Simulation summary

Formula	Symmetry	Method	Result
Hf$_6$RhAs$_2$	P$\bar{6}$2m, no. 189	r2SCAN	interband ε2 (3 eV) 14; interband ε2 (5 eV) 11
ZnGa$_4$Al	C2/c, no. 15	r2SCAN	interband ε2 (3 eV) 7.9; interband ε2 (5 eV) 1.7
Ta$_6$Mo$_5$Ga	Immm, no. 71	r2SCAN	interband ε2 (0.5 eV) 83; interband ε2 (0.75 eV) 65; interband ε2 (1 eV) 45; interband ε2 (1.25 eV) 38; interband ε2 (1.5 eV) 36; interband ε2 (2 eV) 28
Cu$_6$AgZn$_{12}$	R$\bar{3}$, no. 148	r2SCAN	interband ε2 (3 eV) 10; interband ε2 (5 eV) 5.3